According to r²SCAN+rVV10, the ligand transfer F* + SiCl2(CH3)2 → Cl* + SiFCl(CH3)2, which hands Cl to a top Zr atom (originally bonded to 6 F) on ZrF4(100) in the β phase (1.54 nm² slab cell) has a length of the newly formed Cl-Zr bond in the product of 2.32 Å.
According to r²SCAN+rVV10, the ligand transfer F* + BCl3 → Cl* + BFCl2, which hands Cl to a top Zr atom (originally bonded to 5 F and 3 O; already with 2 Cl in place of as many F) on fluorinated (-111)-oriented slab of monoclinic ZrO2 with 18.0 × 10¹⁴ fluorine atoms per cm² (1.33 nm² slab cell) (remark: a surface atom is also pulled from its site; the starting surface has a lower form; the surface is metastable, as it has a lower form) has a length of the newly formed Cl-Zr bond in the product of 2.31 Å.